compound; symmetry; case; theory; remark; result
In₂GaSb₂As; Cm; Al replacing Ga (Al_Ga), sublattice concentration 1/6; PBE+D4; doubtful: it includes the strain energy of another functional's geometry; substitution energy -0.07 eV
Ga₄Te₂SeS; P3m1; neutral Se vacancy (V_Se) (site 1 of 2), 48-atom supercell; PBE+D3(BJ); -; computed gap between filled and empty levels 0.129 eV
W7Mo; P-4m2; -; DFT (LDA); -; volume 15.6 Å³/atom
VCoSi; F-43m; -; DFT-r2SCAN; -; computed band gap 0.80 eV
(110)-oriented B1 RbBr surface; -; film thickness 14.5 Å; DFT-PBEsol; -; ionization energy 5.50 eV
Ge₂NPO; Cc; -; DFT-PBEsol; doubtful; hole mass (harmonic mean over directions) 1.415 m_e
Ti₃CN₂; Cmmm; -; PET-MAD-S 1.6 (machine-learned potential); -; energy of formation -1.71 eV/atom
TaNb2N3; Amm2; S substituting for N (next to 2 Nb and 4 Ta), 6.67% S; DFT-PBEsol; -; density of states within about 0.4 eV of the Fermi level 0.097 states/eV per atom